Calculated properties

amorphous InGaO_x (In/Ga = 1/2), Ga atom (bonded to 5 O; 2.23 Å from the defect) at an O vacancy (charge +2; the missing O was bonded to 1 In and 2 Ga; nearest metals Ga at 2.1 Å, Ga at 2.2 Å, In at 2.9 Å, In at 3.3 Å and Ga at 3.4 Å) / DFT (r2SCAN) (remark: such values missed their lab check; a learned potential made the glass) / quadrupole coupling C_Q of ⁷¹Ga 10.7 MHz / field-gradient asymmetry η 0.64
amorphous mixed oxide of indium, gallium and zinc in the atomic proportions 2:1:2, Ga atom (bonded to 4 O at 1.85 to 1.92 Å), defect-free, quenched sample 7 / LAK on r2SCAN geometries (remark: such values missed their lab check; a learned potential made the glass) / quadrupole coupling C_Q of ⁷¹Ga 9.1 MHz
amorphous GaZnO_x (Ga/Zn = 1/1), Ga atom (bonded to 4 O; 3.83 Å from the defect) at an O vacancy holding one H (charge -1; as H on metal; the missing O was bonded to 1 Ga and 2 Zn; nearest metals Zn at 1.5 Å, Zn at 2.1 Å, Ga at 2.7 Å, Ga at 2.9 Å and Ga at 3.4 Å) / DFT (r2SCAN) (remark: such values missed their lab check; a learned potential made the glass; metals trap two of the electrons) / quadrupole coupling C_Q of ⁷¹Ga 14.9 MHz / field-gradient asymmetry η 0.17
amorphous GaZnO_x (Ga/Zn = 2/1), Ga atom (neighbours O at 1.86, 1.87, 1.90 and 1.91 Å; nearest metal Ga at 2.87 Å; 2.28 Å from the defect) at an O vacancy (charge +2; the missing O was bonded to 2 Ga and 1 Zn; nearest metals Ga at 2.0 Å, Ga at 2.3 Å, Zn at 2.5 Å, Ga at 3.1 Å and Ga at 3.4 Å) / DFT (r2SCAN) (remark: such values missed their lab check; a learned potential made the glass; includes a lasting rearrangement of the glass) / quadrupole coupling C_Q of ⁷¹Ga -18.9 MHz / field-gradient asymmetry η 0.61
amorphous InGaO_x (In/Ga = 2/1), Ga atom (bonded to 5 O; 3.47 Å from the defect) at an O vacancy (charge 0; the missing O was bonded to 2 In and 1 Ga; nearest metals Ga at 1.6 Å, In at 2.0 Å, In at 2.6 Å, In at 3.1 Å and In at 3.4 Å) / HSE06 on r2SCAN geometries (remark: such values missed their lab check; a learned potential made the glass) / quadrupole coupling C_Q of ⁷¹Ga -10.4 MHz
amorphous Ga-Zn oxide (Ga:Zn = 5:1), Ga atom (neighbours O at 1.81, 1.83 and 1.85 Å; H at 1.67 Å; nearest metal Ga at 2.83 Å; 1.67 Å from the defect) at an O vacancy holding two H (charge +2; as one H on metal and a hydroxyl; the missing O was bonded to 3 Ga; nearest metals Ga at 1.8 Å, Ga at 1.8 Å, Ga at 2.5 Å, Ga at 3.3 Å and Ga at 3.4 Å) / DFT (r2SCAN) (remark: such values missed their lab check; a learned potential made the glass) / quadrupole coupling C_Q of ⁷¹Ga -15.6 MHz / field-gradient asymmetry η 0.11
amorphous mixed oxide of indium, gallium and zinc in the atomic proportions 1:4:1, Ga atom (bonded to 5 O; 2.83 Å from the defect) at interstitial H (charge +1; as a hydroxyl; nearest metals Zn at 2.5 Å, Ga at 2.6 Å, In at 2.6 Å, Ga at 2.8 Å and Ga at 2.8 Å) / LAK on r2SCAN geometries (remark: such values missed their lab check; a learned potential made the glass; includes a lasting rearrangement of the glass) / quadrupole coupling C_Q of ⁷¹Ga -17.2 MHz
a-Ga2O3, Ga atom (bonded to 4 O; 3.71 Å from the defect) at an O vacancy with one H 3.0 Å away (charge -1; as H on metal; the missing O was bonded to 3 Ga; the metals nearest to the vacant site are Ga at 1.5 Å, Ga at 1.8 Å, Ga at 2.3 Å, Ga at 3.2 Å and Ga at 3.5 Å) / DFT (r2SCAN) (remark: such values missed their lab check; a learned potential made the glass; metals trap two of the electrons) / quadrupole coupling C_Q of ⁷¹Ga -11.4 MHz / field-gradient asymmetry η 0.54